First-principles data

formula & symmetry & functional & remark & K0 [GPa] \\
\hline
ordered Si1.5Ge1.5N4 & R3, rhombohedral & SevenNet-0 (machine-learned potential) & - & 220 \\
Zn2Cd4Se3Te3 & P3m1 & PET-OMAD-S (machine-learned potential) & - & 47 \\
AuFeTe2 & Cm & SevenNet-0 (machine-learned potential) & doubtful & 42 \\
ordered In0.25Ga0.5Al0.25Sb & Pmm2, orthorhombic & PET-OMat-S (machine-learned potential) & - & 42 \\